Calculations on the band of the Ta-Cl stretch of Cl bonded to Ta (one mode per cell) at the reacting site after the step TaCl5 → TaCl4* + Cl* on pristine Ru(0001) (in-plane cell area of 1.0 nm²) with r²SCAN+rVV10 (remark: not checked against measurements; the product may have lower forms) yield an infrared intensity (per cell, field normal to the surface) of 18 km/mol.
Calculations on gaseous NbO2Cl (name: chlorodioxoniobium) with binary-encounter-Bethe (BEB) theory on G0W0 levels//ωB97X-D3(BJ) (remark: not checked against measurements) yield a total electron-impact ionization cross section at 100 eV of 10.8 Å², a total electron-impact ionization cross section at 200 eV of 8.89 Å², a total electron-impact ionization cross section at 500 eV of 5.38 Å² and a total electron-impact ionization cross section at 1000 eV of 3.31 Å².
With transition-state theory with Eckart tunneling on ωB97M-V//ωB97X-D3(BJ), we obtain for the gas-phase protolysis Cu(iPr-amd) + (CH3)3CNH2 → Cu((CH3)3CNH) + HiPr-amd (HiPr-amd: N,N'-diisopropylacetamidine, iPr-amd: N,N'-diisopropylacetamidinate) (remark: this method missed its lab check on rates; in ωB97M-V at 300 °C it's limited by the products' separation, so only an upper bound; overstated, as the saddle lies below the reactants; the pair may be trapped as a complex) a log10 of the reaction probability per collision (100 °C, high-pressure limit) of -8.8, a log10 of the reaction probability per collision (200 °C, high-pressure limit) of -6.7, a log10 of the reaction probability per collision (300 °C, high-pressure limit) of -5.4 and a log10 of the reaction probability per collision (400 °C, high-pressure limit) of -4.5.
Calculations on gaseous MgCp(SiMe3) (name: (cyclopentadienyl)(trimethylsilyl)magnesium) with ωB97X-D3(BJ) yield a zero-point energy of 5.348 eV.
With DD-PBE0 on HSE06 geometries, we obtain for Si-site Mn in sinoite (disilicon dinitride oxide) (charge -1, spin 2, about C1 symmetry, nucleus: Mn with 1 O at 1.81 Å and 3 N at 1.87 to 1.96 Å, part of the defect and with the most spin) a net spin on the atom (in its Voronoi cell) of 3.710 electrons.
With DFT-HSE06, we obtain for S on N's site with added H near the interface of Al2O3 on GaN(0001) (4.1 Å into the GaN from interface 1, the Ga face, (0001), of GaN against Al2O3) (remark: one site in one model; its depth differs with its charge; not checked against measurements) a binding energy (positive if bound) relative to a free H atom (Fermi level at the VBM of GaN) of 3.58 eV and a binding energy (positive if bound) relative to a free H atom (Fermi level at mid-gap of GaN) of 1.97 eV.
With RPBE, we obtain for an isolated Au atom adsorbed at the B-type ledge of Al(111) (triangular microfacet geometry) an energy at the step's foot relative to the terrace of -0.642 eV.
Calculations on (Li, Si)-codoped AlN in the rocksalt structure (4.17% and 8.33% of cation sites, respectively) (no applied stress, one SQS realization with cell contents Al₄₂Si₄Li₂N₄₈) with r²SCAN+rVV10 (remark: the same calculation in HSE06 missed its lab check) yield a calculated band gap (counting any defect levels) of 4.38 eV.
With DFT-r2SCAN, we obtain for Fe on Ga's site with added H near the interface of amorphous SiO2 on amorphous InGaZnO4 (2.6 Å into the amorphous InGaZnO4 from interface 1) (remark: one site in one model; this method missed its lab check) a O-H bond length (charge state +1) of 1.009 Å, a harmonic O-H stretch wavenumber (charge state +1) of 2859 cm-1, a harmonic O-D stretch wavenumber (charge state +1) of 2081 cm-1 and an anharmonic O-D stretch wavenumber (charge state +1) of 1814 cm-1.
With r²SCAN-D4/SMD//B3LYP-D4, we obtain for the Ga–As oxidation reaction between HO₂⁻ and the Ga(OH)₂(H₂O)–AsH₂ molecular cluster model of GaAs in aqueous solution (1 M etchant, +3 explicit H2O, multi-step oxidation) (remark: this method missed its lab check; the change with temperature is unreliable; the metal has fewer neighbors than in many solids, so may react far more easily than its film; the metal may hold too few waters; ωB97M-V's barriers on metals are below measured ones) a log10 of the Eyring rate per bond in s⁻¹ (80 °C, 1 mol/L of etchant) of 4.6.
With optB88-vdW//rev-vdW-DF2, we obtain for the reaction Mo((CH3)3CN)2* → Mo(CH3C(CH2)(CH3)N)((CH3)3CN)* + H* on Si-terminated Mo5Si3(110) (remark: the same calculation in rev-vdW-DF2 missed its lab check) an activation barrier from the adsorbed reactant of 1.55 eV.
With r²SCAN on r²SCAN+rVV10 geometries, we obtain for the reaction B-O + H2 → B-H + H-O of one molecule with one B-O bond in borosilicate glass with four B to 15 Si (modelled as Si30B8O72) (at one 1.37 Å bond picked for a low transition state, with the attacked B bonded to 3 O, and the leaving O to 1 B and 1 Si at an angle of 125° to the bond) (remark: the same calculation in r2SCAN+rVV10 missed its lab check on reaction energies; the glass is a bond-switching model; the attacked bond doesn't fully break) a reaction energy (from the free gas and the empty glass, negative if favourable) of 0.97 eV.
Calculations on a Zn atom (bonded to 4 O; 3.82 Å from the defect) at an O vacancy holding two H (charge 0; as two H on metals; the missing O was bonded to 1 In, 1 Ga and 1 Zn; nearest metals Ga at 1.7 Å, Zn at 2.1 Å, In at 2.2 Å, Zn at 3.4 Å and Ga at 3.5 Å) in a-InGaZnO (In:Ga:Zn = 2:1:2) with DFT-r2SCAN (remark: such values missed their lab check; a learned potential made the glass; the sign means little, as η is near 1) yield a quadrupole coupling C_Q of ⁶⁷Zn of -21.7 MHz and a field-gradient asymmetry η of 0.91.
With DFT-PBEsol, we obtain for Cl randomly substituted for Cu in copper [Fm3̄m, no. 225] (5.8 defects per 100 lattice sites) a density of 8.73 g/cm³ and a volume change from the perfect crystal with as many sites (uncertain by 0.5 points or more) of 4.6 %.
With RPBE on r²SCAN geometries, we obtain for migration of the Os interstitial in tungsten mononitride [Pm3̄m, no. 221] (remark: not checked against measurements; a lower, disordered structure isn't counted) an energy of the true interstitial above the lowest form, where it takes a host atom's site of 0.32 eV.
Calculations on the reaction Zr(CH3NCH2)(N(CH3)2)2(Cp)* → Zr(N(CH3)2)2(Cp)* + CH3NCH2* on Al-terminated D023-ZrAl3(110) with harmonic transition-state theory on RPBE//rev-vdW-DF2 yield a log10 of the forward rate constant in s⁻¹ (200 °C) of 3.2, a log10 of the forward rate constant in s⁻¹ (300 °C) of 4.8, a log10 of the forward rate constant in s⁻¹ (400 °C) of 5.8 and a log10 of the backward rate constant in s⁻¹ (300 °C, per site at unit coverages) of -0.1.
With DFT-r2SCAN, we obtain for Si-doped GaAlAs₂ (P-4m2, 1.4×10²¹ cm⁻³, 12.5% of Ga sites substituted) (ordered alloy, neutral dopants in a periodic supercell, undoped r2SCAN lattice parameters, without SOC) (remark: not checked against measurements) a number of free electrons per dopant of 1.
Calculations on the aqueous cleavage of the Si-Si bond of Si(SiH3)F2-SiH3 (a cluster model of silicon) by OH⁻ (2 further explicit waters, etchant at 1 mol/L, associative path) with ωB97M-V/SMD//B3LYP-D4 (remark: this method missed its lab check) yield a Gibbs energy barrier at 25 °C (largest rise from the reactants or any minimum reached first) of 40.2 kJ/mol and a log10 of the Eyring rate per bond in s⁻¹ (25 °C, 1 mol/L of etchant) of 5.7.
Calculations on polar orthorhombic (Pca21) Hf0.5Zr0.5O2 with Mg on 6.25% of the cation sites and Nb on 12.5% of the cation sites (stress-free, one quasi-random Hf13Zr13Nb4Mg2O64 cell) with r²SCAN+rVV10 yield a density of 7.765 g/cm³ and an effective polar phonon frequency of 301 cm-1.
With HSE06-D3(BJ) on r²SCAN+rVV10 geometries, we obtain for one He atom on free-standing graphene with a trivacancy (remark: r2SCAN+rVV10 missed its lab check on the few such cases measured; partly strain, at r2SCAN+rVV10's lattice constant) an energy relative to the free gas (at the transition state for passing through) of 1.34 eV.
Calculations on an H atom (of a hydroxyl; nearest O at 0.976 and 2.17 Å; its O has Ga at 1.87 Å (which has 4 O), Ga at 1.96 Å (6 O)) at interstitial H (charge +1; as a hydroxyl; nearest metals Ga at 2.4 Å, Ga at 2.5 Å, In at 3.0 Å, Ga at 3.2 Å and Ga at 3.3 Å) in amorphous ternary oxide containing indium and gallium in a mole ratio of 1 to 2 with HSE06 on r²SCAN geometries (remark: such values missed their lab check, which had only other elements; a learned potential made the glass; includes a lasting rearrangement of the glass) yield a quadrupole coupling C_Q of ²H of 0.265 MHz and a field-gradient asymmetry η of 0.06.
With DFT-HSE06, we obtain for the Al–Al complex (Al_Hf–Al_Hf) in monoclinic hafnia (charge -1, spin 1/2, about C1 symmetry, nucleus: Hf with 7 O at 2.02 to 2.32 Å, 2.18 Å from the atom with the most spin) (remark: this charge is never the stable one) a net spin on the atom (in its Voronoi cell) of -0.004 electrons and a net d spin on the atom (in its PAW sphere) of -0.006 electrons.
Calculations on the H–In complex (Hᵢ–In_Ga) in wurtzite gallium nitride [P6₃mc, no. 186] (total magnetic moment 1 μB for q = 0 and 0 μB for q = -1, metastable configuration at q = 0) with r²SCAN + one-dimensional multiphonon theory with HSE06 coupling (remark: one charge is never the lowest (negative U); the pair isn't bound at some charges; from an extrapolated curve; other routes probably dominate; such values missed their lab check badly, and real capture can be far faster) yield a direct multiphonon capture cross-section at 300 K (hole capture at charge -1) of 6.5e-17 cm².
With HSE06 on r²SCAN geometries, we obtain for an O atom (bonded to 2 In and 1 Ga; 2.51 Å from the defect) at interstitial H (charge +1; as a hydroxyl; nearest metals Ga at 2.4 Å, In at 2.6 Å, Ga at 2.9 Å, In at 2.9 Å and In at 3.1 Å) in amorphous ternary oxide containing indium and gallium in a mole ratio of 2 to 1 (remark: such values missed their lab check; a learned potential made the glass) a quadrupole coupling C_Q of ¹⁷O of 4.38 MHz.
Calculations on O interstitial near the amorphous HfO₂/amorphous InGa₃Zn₂O₈ interface (a-HfO₂, 0.7 Å from interface 1, 2 O (q = +2) or 2 Hf + 2 Zn (q = -2) neighbors, E_F at a-InGa₃Zn₂O₈ VBM, chemical potential from the O₂ molecule) with HISS (remark: one site in one model; includes a wider rearrangement of the stack; not checked against measurements) yield a formation energy (charge -1) of 3.41 eV and a formation energy (charge -2) of 5.48 eV.
Calculations on rock salt AlN with Be on 16.7% of the cation sites and Si on 16.7% of the cation sites (stress-free, one quasi-random Al32Be8Si8N48 cell) with HSE06 on r²SCAN+rVV10 geometries (remark: this method missed its lab check) yield a calculated band gap (counting any defect levels) of 5.29 eV.
Calculations on the O atom (of those within 4 Å) whose 1s level changes most at an O vacancy (charge 0) in a-InGaZnO (In:Ga:Zn = 1:1:2) with HSE06 ΔSCF on r²SCAN geometries (remark: not checked against measurements; a learned potential made the glass; some sites may ionize in a larger cell; some sites aren't minima in HSE06; some sites include a lasting rearrangement of the glass) yield a core-level O 1s binding-energy shift (relative to its element's mean in the defect-free film, mean over 32 sites) of -0.08 eV, a core-level O 1s binding-energy shift (relative to its element's mean in the defect-free film, lowest of 32 sites) of -1.23 eV, a core-level O 1s binding-energy shift (relative to its element's mean in the defect-free film, highest of 32 sites) of 0.81 eV, a scatter (1σ) of the core-level O 1s binding-energy shift (over 32 sites) of 0.48 eV, a core-level O 1s binding-energy shift (relative to its element's mean in the defect-free film, mean over the 4 sites where it's bonded to 2 Ga and 1 Zn) of 0.21 eV and a core-level O 1s binding-energy shift (relative to its element's mean in the defect-free film, mean over the 3 sites where it's bonded to 1 Ga and 3 Zn) of 0.35 eV.
With DFT-r2SCAN, we obtain for a single C atom inserted into amorphous W₆₄B₂₀N₁₆ (in one cell, at the most stable site, with nearby atoms B 1.63, W 2.22, W 2.23, W 2.28, W 2.32, W 2.33, W 2.33 Å away) (remark: a most stable site has a host atom moved to another place, and a lower one may have been missed; a learned potential made the glass) a vibrational frequency of C in the fixed host (lowest of three modes) of 477 cm⁻¹, a vibrational frequency of C in the fixed host (middle of three modes) of 571 cm⁻¹ and a vibrational frequency of C in the fixed host (highest of three modes) of 687 cm⁻¹.
Calculations on the recoil ejection of WO from the surface of (110) surface of tungsten, initially bare, with 4.7 oxygen atoms added per square nanometer (collective kick of the WO unit (shared ligands in) along the surface normal, outward, 10 W–W, 1 W–O and 2 O–W bonds to the surface, W at −1.15 Å relative to the highest atom, 0.85 nm² cell, 0 K, one 16.07 eV trajectory, departing species = kicked atoms with ligands that went along, minus any shed) with r²SCAN molecular dynamics yield a greatest force pulling the departing fragment back of 6.01 eV/Å and a rise of the departing fragment at the greatest force of 0.47 Å.
Calculations on the band of the bend of OH bonded to Si (mixed with the Si-O stretch of OH bonded to Si; the lower in wavenumber of 2 such; 2 modes per cell) at the reacting site after the step O-H* + SiMe3Cl → O-SiMe3* + HCl on amorphous SiO2 with 4.1 OH per nm² (1.5 nm² cell) with r²SCAN+rVV10 (remark: such values missed their lab check in r2SCAN+rVV10; one small patch, and a learned potential made the glass; the product may have lower forms) yield a harmonic wavenumber (intensity-weighted mean) of 914 cm-1.
Calculations on the ligand transfer F* + Ga(CH3)3 → CH3* + GaF(CH3)2, which hands CH3 to a top Hf atom (originally bonded to 6 F) on HfF₄ surface with (100) orientation (surface area of 1.52 nm² per cell) with transition-state theory on ωB97M-V//r²SCAN+rVV10 (remark: r2SCAN+rVV10 missed its lab check on barriers; a lower path may exist; the products lie above the transition state) yield a log10 of the rate constant of crossing the barrier in s⁻¹ (from the adsorbed state, 150 °C) of 11.2, a log10 of the rate constant of crossing the barrier in s⁻¹ (from the adsorbed state, 250 °C) of 11.4 and a log10 of the rate constant of crossing the barrier in s⁻¹ (from the adsorbed state, 350 °C) of 11.5.
With ωB97M-V//r²SCAN+rVV10, we obtain for the reaction Zn(PMe3)2* + 2 F* → ZnF2(PMe3)2(g) at the added Zn atom (originally bonded to 5 F) on ZnF₂(110) slab with one more ZnF₂ unit (surface area of 1.65 nm² per cell) (remark: not checked against measurements; a state may be metastable) a desorption energy of the etch product of 3.48 eV.